Simulation summary

| compound | space group | system | theory | remark | result |
|---|---|---|---|---|---|
| CrPt4Ni3 | I4/mmm | -2.4% axial strain in the [001] direction | r²SCAN | doubtful | local orbital moment on the most magnetic species 0.014 μB; strain energy 4.766 meV per atom; uniaxial stress (tension positive) -4.575 GPa |
| In5Te6 | C2/m | - | GGA-PBEsol | - | volume 29.9 Å3/atom |
| Nb3V3Fe2 | Fmmm | Fmmm configuration, 50% heteroatomic pairs | PET-OMat-S (machine-learned potential) | - | volume 14.5 Å3/atom |
| LiCuSO4 | I-4 | - | vdW-DF | - | G_VRH 13.69 GPa; E_Hill 37.33 GPa; C11 56.70 GPa; C12 34.71 GPa; C13 42.71 GPa |
| GeH4 (germanium tetrahydride) | I-43m | - | HSE06+D3 | - | theoretical bandgap 7.60 eV |
| Na2Ag2GeSn | P-6m2 | - | r²SCAN | - | formation energy per atom -0.04 eV/atom |
| Ba2VO4 | I4/mmm | - | r²SCAN | - | formation energy per atom -2.95 eV/atom |
| Ni2Ge (dinickel germanide) | P4/nmm | (001) plane strained biaxially by -2% | r²SCAN | doubtful: the average over energy may be far from the value at the Fermi level itself, and can even change the other way | density of states within about 0.2 eV of the Fermi energy 0.262 states/eV per atom |